clean Au(111), ordered monolayer of the carboxylic acid C7H5F9O2 (R-COOH → RCOO* + ½ H2, R = 1H,1H,2H,2H-perfluorohexyl), 2.29 molecules/nm², 1 per cell; BEEF-vdW on rev-vdW-DF2 geometries (remark: this kind of calculation missed its lab check; such changes were mostly too negative; without the herringbone reconstruction); coating-induced work function change 0.74 eV
zincblende Si0.5Ge0.5, P_Si-V_Si complex, chemically ordered alloy, total spin moment of 0 μ_B in the +1 charge state and 1 μ_B in the 0 charge state; r2SCAN meta-GGA (remark: the same atoms are lower as another defect; the spin is unsure; this method missed its lab check); (+1/0) defect level above the top of the valence band 0.03 eV; donor ionization energy (+1/0) 0.75 eV
β-Si3N4(0001) with a NH2 coverage of 6.0 nm⁻² and a NH coverage of 6.0 nm⁻², etch step (*N)2(*NH)Si(NH2) + HF(g) + HF(g) → (*N)(*NH)SiF(NH2) + *NH + HF(g) (HF breaking the Si-N back bond (to *N), with a second HF as the proton's relay), cell area 1.50 nm²; ωB97M-V//r2SCAN+rVV10 with a CCSD(T) cluster correction (remark: not checked against measurements); reaction energy from the separated reactants to the separated products 0.68 eV; reaction energy before product desorption, relative to the separated reactants 0.38 eV
bare monoclinic HfO2(001), Mo atom (bonded to 6 F, and to O of the surface) of intact adsorbed MoF6, coverage 0.95 per nm²; r2SCAN on r2SCAN+rVV10 geometries (remark: the surface is metastable, as it has a lower form; partly dissociated, with a bond stretched by over 18%; at best metastable, as a reacted form is lower; a bond of the surface opens); ground-state partial charge on Mo from Bader analysis 3.05 e
bare θ-TaN(0001), ending in Ta, surface Ta atom (bonded to H and 3 N; level with the adsorbate-free surface's top heavy atom; one of 2 alike) beside reacted hexafluoroacetylacetone (enol) (split into C5HF6O2 (on Ta) and H (on Ta)), adsorbed at an areal density of 1.12/nm²; PBEsol ΔSCF on r2SCAN+rVV10 geometries (remark: its lab check passed, but had no case like this; the surface is metastable, as it has a lower form; its calibration, in a metal, may not carry over; other products may be lower); BE(Ta 4f7/2) relative to the Fermi edge with single-line experimental calibration 22.73 eV
*CH3CH + *O → *CH2CH + *OH on Ir(100); optB88-vdW//rev-vdW-DF2 (remark: not checked against measurements); reaction energy for separately adsorbed reactants and products -0.38 eV
layer of (100)-oriented o-Hf0.5Zr0.5O2 with an amorphous Al2O3 underlayer, Al atom (bonded to 5 O at 1.79 to 1.86 Å; 2.4 Å from the defect's centre; 0.8 Å into the amorphous Al2O3 from the interface) at an O vacancy (charge +2; at the interface) in a stack; r2SCAN ΔSCF on HSE06 geometries (remark: atoms' shifts narrowly missed their lab check; one small model of the interface; the alloy is an ordered stand-in; the frozen core made Al's shifts 12% off in test molecules); change in the same atom's Al 2p binding energy on introducing the defect 0.60 eV
RhSi (Pnma), one excess P atom, on a Si site, having kicked out the Si atom; RPBE (remark: not checked against measurements; a lower pair with a displaced host atom isn't counted; may not be converged with the cell's size; may depend on the cell's size; probably only metastable against splitting into two defects); formation energy relative to the most stable P site in the extreme Rh-rich limit, where a native defect has zero formation energy 4.38 eV; formation energy relative to the most stable P site in the extreme Si-rich limit, where a native defect has zero formation energy 1.54 eV; relative formation energy of P (most stable site = 0) at chemical potentials midway between the two limits 2.96 eV
MgZnSe2 (P-4m2), Au on Mg's site, an ordered alloy; HSE06 hybrid DFT (remark: spin-orbit coupling matters here, and is left out; less sure for a partly filled d or f shell; a lower state may be missing; the host's gap may be too narrow); (+1/0) defect level above the top of the valence band 0.39 eV; donor ionization energy (+1/0) 2.55 eV; acceptor ionization energy (0/-1) 1.10 eV; (0/-1) defect level below the bottom of the conduction band 1.84 eV
amorphous Ga-Zn oxide (Ga:Zn = 1:1), O atom (bonded to 2 Ga and 1 Zn; 3.16 Å from the defect) at interstitial H (charge -1; as a hydroxyl; nearest metals Ga at 2.5 Å, Ga at 2.6 Å, Zn at 2.6 Å, Zn at 2.9 Å and Zn at 3.4 Å); HSE06 on r2SCAN geometries (remark: such values missed their lab check; a learned potential made the glass; metals trap two of the electrons; includes a lasting rearrangement of the glass); ¹⁷O NMR quadrupolar coupling parameter C_Q 4.36 MHz
CO adsorbed on bare 4H-SiC(11-20), molecularly adsorbed at 0.93 per nm²; r2SCAN+rVV10; adsorption-induced deformation energy of the surface 1.48 eV; distortion energy of the adsorbate, E_dist,ads 1.88 eV; adsorbate-slab interaction energy, excluding deformation energies -4.75 eV; nonlocal dispersion contribution to the adsorption energy -0.16 eV; zero-point vibrational energy difference upon adsorption 0.12 eV; highest harmonic ν̃ of the adsorbate 1410 1/cm
rutile GeO2, point defect Fe_Ge, charge 0, spin 1, about D2h symmetry, nucleus: O with 3 Ge at 1.88 to 1.91 Å, 3.93 Å from the atom with the most spin, mean of 8 alike; HSE06 hybrid DFT; ¹⁷O isotropic hyperfine coupling constant -0.44 MHz; uniaxial hyperfine constant b of the oxygen-17 nucleus (A∥ = a + 2b) -0.31 MHz; quadrupolar coupling constant χ of oxygen-17 8.02 MHz; electric field gradient asymmetry parameter 0.09; Voronoi spin population of the atom 0.002 electrons; p contribution to the site's PAW-sphere spin magnetisation 0.001 electrons
α-quartz SiO2 (P3221), Sn on Si's site; DD-RSH-CAM (remark: the host's gap may be too wide); (+1/0) defect level above the top of the valence band 1.88 eV; donor ionization energy (+1/0) 9.08 eV; (0/-2) defect level above the top of the valence band 8.46 eV; (0/-2) defect level below the bottom of the conduction band 2.50 eV
hydroxylated α-Al2O3(1-102), with 4.1 terminal OH and 4.1 bridging OH per nm², band of the Al-O stretch of OH bonded to Al (one mode per cell) at the reacting site before the step O-H* + SiMe3(NMe2) → O-SiMe3* + HNMe2, 1.2 nm² cell; rev-vdW-DF2 (remark: such values missed their lab check in r2SCAN+rVV10); harmonic frequency 647 1/cm
rhombohedral LaAlO3 (R-3c), Ti on La's site; DD-RSH-CAM (remark: this method missed its lab check on levels); ZPL position for electron capture by a center of charge +1 3.47 eV; Franck–Condon relaxation energy on electron trapping by the +1 charge state 1.48 eV; ⟨ħω⟩ (e⁻ capture, initial q = +1) 76 meV; lower bound to the Huang-Rhys S factor for electron capture at a centre in charge state +1 19.6; classical activation energy for non-radiative electron capture by a centre of charge +1 0.66 eV; emission peak energy for radiative electron capture in charge state +1 1.98 eV
monoclinic As2Se3 (P21/c), point defect Nb_As, site 4e (3 × Se, mean bond length 2.43 Å); r2SCAN+rVV10; d_min(Nb–Se), q = -1 2.46 Å; off-center displacement of Nb (charge state -1) 0.78 Å; d_min(Nb–Se), q = -2 2.38 Å; off-center displacement of Nb (charge state -2) 1.32 Å
isolated Ag adatom on Mo(110) under 1.5% biaxial compressive strain; RPBE (remark: the same calculation in r2SCAN+rVV10 missed its lab check on metal adatoms); adsorption energy relative to the free atom (negative = bound) -2.259 eV
reaction Ru(acac)2(CO)2* → Ru(acac)2(CO)* + CO* on Ru(0001) precovered with 3.8 NH per nm², 1.59 nm² cell, acac: acetylacetonate; RPBE//rev-vdW-DF2 (remark: any barrier to entering the layer is left out); saddle-point energy with respect to the gaseous reactant 1.31 eV
H-terminated Si(111) (one H per surface Si atom), etch step (*Si)3SiBr + HCl(g) → (*Si)2SiBrCl + *SiH (HCl breaking the Si-Si back bond), in-plane cell area of 1.15 nm²; HSE06-D3(BJ)//r2SCAN+rVV10 (remark: its k-points omit Γ, so the gap may be too wide); calculated pre-reaction bandgap of the thin slab with surface states 1.85 eV; highest occupied level of the slab relative to the vacuum level before reaction -5.50 eV; vacuum-aligned LUMO level of the starting slab -3.65 eV
Al3Zr (I4/mmm), substrate-free layer, 0.42 nm thick, parallel to the (110) plane, D023, 3 atomic planes, Al termination on top and bottom; r2SCAN meta-GGA (remark: not checked against measurements; partly reconstructed from the ideal cut); energy ΔE above the bulk crystal at T = 0 K with Al metal as the reservoir for atoms in excess of stoichiometry 0.695 eV per atom; nominal-area surface energy γ (0 K, excess atoms at the chemical potential of bulk Al metal) 1.37 J m-2
zincblende AsGa (F-43m), N_As-H_i complex, charge 0, spin 1/2, about C3v symmetry, nucleus: Ga with 1 H at 2.19 Å and 3 As at 2.43 Å, with the most spin; r2SCAN on HSE06 geometries (remark: the isotropic part lacks core polarization; in a test radical the isotropic part was over 25% off the all-electron value); isotropic hyperfine parameter a(⁶⁹Ga) 1162 MHz; ⁶⁹Ga anisotropic hyperfine parameter b (A∥ = a + 2b) 100 MHz
near-interface C_O in an a-Al2O3/a-InGaZn4O7 stack, 6.6 Å deep in a-InGaZn4O7, measured from interface 1; HSE06 hybrid DFT (remark: one site in one model; the glass itself may hold the carrier; includes a wider rearrangement of the stack; an unsure charge correction; this method missed its lab check); thermodynamic transition level ε(+4/+2) relative to the valence band maximum of amorphous InGaZn4O7 2.20 eV
P on Si's site with added H near the interface of pseudomorphic Si0.5Ge0.5 on Si(001), 3.4 Å into the Si from interface 1; HISS (remark: one site in one model; the passivant doesn't stay bonded at the defect; its depth differs with its charge; not checked against measurements); passivation energy ΔE_pass w.r.t. molecular H2 at EF − E_VBM = Eg/2 in Si0.5Ge0.5 (< 0 if exothermic) 1.11 eV
cubic AsB, point defect Ti_B, total magnetic moment 1 μB for q = 0 and 2 μB for q = -1; r2SCAN + one-dimensional multiphonon theory with HSE06 coupling (remark: other routes probably dominate; such values missed their lab check badly, and real capture can be far faster); electron trapping cross-section at room temperature, direct multiphonon mechanism, trap charge 0 before capture 1.3e-21 cm²